Crystal; Symmetry; Theory; Speed of sound (longitudinal, polycrystalline) [km s⁻¹]; Transverse wave speed cT in a polycrystalline solid [km s⁻¹]; Debye temperature from elastic wave velocities [K]
CoPt7; Fm-3m; EAM (force field); 4.382; 1.934; 266.5